Computed values

[r²SCAN] scheelite-type BaMoO4 (I41/a): effective hole mass mh* along the direction of largest mass = 9.50 m0, splitting between the top two valence bands at the VBM = 0.00 eV, minimum energy separation to the next conduction band for states near the CBM = 0.00 eV, smallest energy separation to the next band among states near the valence band maximum = 0.00 eV
[r²SCAN] tetragonal ZrGeO4 (I41/a, #88): effective hole mass mh* along the direction of largest mass = 25.4 m0, splitting between the top two valence bands at the VBM = 0.00 eV, minimum energy separation to the next conduction band for states near the CBM = 0.35 eV, smallest energy separation to the next band among states near the valence band maximum = 0.00 eV